Calculated properties

r2SCAN+D4 run on ordered In₀.₅Ga₀.₅Te, two-dimensional crystal, bilayer, parallel stacking, Te over Ga (remark: doubtful) finished: ionization energy = 5.12 eV
DFT (LDA) run on molybdenum diselenide (MoSe₂), two-dimensional crystal, bilayer, parallel stacking, Se over Mo (remark: doubtful) finished: ionization energy = 5.32 eV
rev-vdW-DF2 run on molybdenum ditelluride (MoTe₂), two-dimensional crystal, two monolayers stacked with a 180° twist, tellurium above tellurium finished: ionization energy = 5.13 eV
PBE+D3(BJ) run on indium monosulfide (InS), two-dimensional crystal, bilayer, parallel stacking, S over In finished: ionization energy = 6.09 eV
DFT (LDA) run on platinum diselenide (PtSe₂), two-dimensional crystal, two monolayers in the same orientation, selenium above selenium finished: ionization energy = 5.55 eV
HSE06@PBE run on platinum dioxide (PtO₂), two-dimensional crystal finished: ionization energy = 8.17 eV
PBE+D3(BJ) run on nickel bromide (NiBr₂), two-dimensional crystal, two monolayers stacked with a 180° twist, bromine above deeper-lying bromine finished: ionization energy = 5.90 eV
PBEsol+D3 run on SnZnTe₂, two-dimensional crystal, 180°-twisted bilayer with Te in the hollow position (remark: doubtful) finished: ionization energy = 5.66 eV
rev-vdW-DF2 run on GeBiSbTe4, sheet, two layers, turned 180°, Te over Ge (remark: doubtful) finished: ionization energy = 5.38 eV
BLYP run on WSeTe, sheet, two layers, turned 180°, Te over a hollow (remark: doubtful) finished: ionization energy = 5.11 eV
PBEsol+D3(BJ)+SOC run on SnSSe, two-dimensional crystal, two monolayers in the same orientation, selenium above selenium (remark: doubtful) finished: ionization energy = 6.21 eV
PBE+D3(BJ) run on tin disulfide (SnS₂), two-dimensional crystal, bilayer, parallel stacking, S over Sn finished: ionization energy = 6.73 eV
SCAN run on indium monoselenide (InSe), two-dimensional crystal finished: ionization energy = 6.25 eV
DFT (LDA) run on BiSbSeTe2, sheet, two layers, parallel, Te over Sb finished: ionization energy = 5.19 eV
HSE06@PBE run on germanium selenide (GeSe), two-dimensional crystal, two monolayers stacked with a 180° twist, germanium above germanium (remark: doubtful) finished: ionization energy = 5.86 eV
DFT-PBE run on WSSe, sheet, two layers, parallel, S over Se (remark: doubtful) finished: ionization energy = 4.29 eV
SCAN run on Tl2O, sheet, two layers, turned 180°, Tl over Tl finished: ionization energy = 4.86 eV
HSEsol run on ZrS2, sheet, two layers, parallel, S over a deeper S finished: ionization energy = 6.94 eV
rev-vdW-DF2 run on tungsten diselenide (WSe₂), two-dimensional crystal finished: ionization energy = 5.32 eV
hybrid DFT (HSE06) run on ScBiSe2Te, sheet, two layers, turned 180°, Te over a deeper Se (remark: doubtful) finished: ionization energy = 3.89 eV
PBE+D3 run on BiSbSe2Te, sheet, two layers, parallel, Se over Te finished: ionization energy = 5.30 eV
HSEsol run on ordered In₀.₅Ga₀.₅Se, two-dimensional crystal, 180°-twisted bilayer with Se in the hollow position (remark: doubtful) finished: ionization energy = 6.18 eV
optB88-vdW run on MoSTe, sheet (remark: doubtful) finished: ionization energy = 4.55 eV
PBE+D3(BJ) run on cadmium iodide (CdI₂), two-dimensional crystal, 2L, θ = 0°, I aligned over a deeper I atom finished: ionization energy = 6.25 eV
PBE+D3(BJ) run on ordered GaSe₀.₅S₀.₅, two-dimensional crystal (remark: doubtful) finished: ionization energy = 5.94 eV
PBE+D3(BJ) run on InGaSeTe, two-dimensional crystal, bilayer, 180° twist, Se on top of Te (remark: doubtful) finished: ionization energy = 4.62 eV
r2SCAN+D3(BJ) run on Sb₂SeTe₂, two-dimensional crystal, bilayer, 180° twist, Se on top of Te (remark: doubtful) finished: ionization energy = 4.47 eV
PBE+D3(BJ) run on Sc₂SeTe₂, two-dimensional crystal, bilayer, parallel stacking, Te over Se (remark: doubtful) finished: ionization energy = 5.32 eV
HSE06@PBE run on indium monotelluride (InTe), two-dimensional crystal, bilayer, parallel stacking, Te above a hollow site (remark: doubtful) finished: ionization energy = 5.24 eV
rev-vdW-DF2 run on cadmium chloride (CdCl₂), two-dimensional crystal finished: ionization energy = 8.13 eV
r2SCAN+D4 run on ordered AlSe₀.₅S₀.₅, two-dimensional crystal finished: ionization energy = 6.31 eV
r2SCAN+rVV10 run on ordered GaTe₀.₅Se₀.₅, two-dimensional crystal, bilayer, parallel stacking, Te over Ga (remark: doubtful) finished: ionization energy = 5.76 eV